Q: What does HSE06-D3(BJ) on r2SCAN+rVV10 geometries give for a bilayer of α-In2Se3-type Al2Se3 (fourfold side down) on α-In2Se3-type Al2Se3 (fourfold side up) midway between AcBbA BcCaB and AcBbA CaAbC stacking (anion positions in capital letters, lowest atomic plane first) (remark: not checked against measurements; sensitive to the layer spacing, which this method didn't relax)?
A: The energy referenced to the AcBbA BcCaB stacking sequence is 22.91 meV per unit cell.